{"compound": "Mg2CdHgTe4", "space_group": "P3m1", "system": "Bi substituting for Hg, 1 in 4", "method": "r2SCAN", "remark": "doubtful: the moment doesn't fit the electron count, so bands are partly filled on this k-mesh", "total magnetic moment per cell [μ_B]": 0.778, "largest single-site spin moment (m_max) [μ_B]": 0.322}
{"compound": "intermetallic Au₄Ag₇", "space_group": "P-6m2, #187", "system": "neutral missing Au atom (11-fold site), 33-atom simulation cell, Au-rich chemical potentials", "method": "HSE06", "remark": "doubtful: it includes the strain energy of another functional's geometry", "ΔE_f [eV]": 0.5}
{"compound": "Hf2Co2Au", "space_group": "P4/mbm", "system": "(100) surface, 6.9 Å film", "method": "HLE17", "WF [eV]": 4.0}
{"compound": "intermetallic Hf₆CuGa₂", "space_group": "P-62m, #189", "method": "optB86b-vdW", "electronic DOS in a window of about ±0.4 eV centered on the Fermi energy [states/eV per atom]": 0.952}
{"compound": "B₆GeIr₆Sn₂", "space_group": "Fmmm, #69", "method": "r2SCAN", "electronic DOS in a window of about ±0.4 eV centered on the Fermi energy [states/eV per atom]": 0.314, "mixing energy relative to Ir₂GeB₂ and Ir₂SnB₂ in the I4/mmm structure [meV per atom]": 10.03}
{"compound": "yttrium arsenide (Y₅As₃)", "space_group": "P6₃/mcm, #193", "system": "Sr at the Y position (15-fold site), 1 in every 20 substituted", "method": "SG4", "electronic DOS in a window of about ±0.4 eV centered on the Fermi energy [states/eV per atom]": 0.744}
{"compound": "intermetallic NbCu₂Zn₃", "space_group": "P4/mmm, #123", "system": "(110)-oriented surface, 6.0 Å thick film", "method": "PBEsol", "surface formation energy [J m⁻²]": 1.8}
{"compound": "Nb3Mo5CN7", "space_group": "Pm", "system": "neutral Nb vacancy (site 1 of 3), 32-atom cell", "method": "r2SCAN", "electronic DOS in a window of about ±0.4 eV centered on the Fermi energy [states/eV per atom]": 0.298}
{"compound": "intermetallic Ca₃Au₉Sn₂", "space_group": "C2/m, #12", "system": "Zr at the Ca position (18-fold site), 1 in every 6 substituted", "method": "r2SCAN", "remark": "doubtful", "substitutional energy [eV]": 1.0}
{"compound": "Zr5Ge4", "space_group": "P63/mcm", "system": "Sc substituting for Zr (8-fold site), 1 in 20", "method": "HSE06", "substitutional energy [eV]": 0.4}
{"compound": "intermetallic MnFe₄", "space_group": "Fmmm, #69", "system": "(001)-oriented surface, 9.9 Å thick film", "method": "MEAM (force field)", "surface formation energy [J m⁻²]": 2.3}
{"compound": "LiNbO3-type zinc metagermanate", "method": "r2SCAN", "cell length a [Å]": 5.025, "c-axis lattice parameter [Å]": 13.07}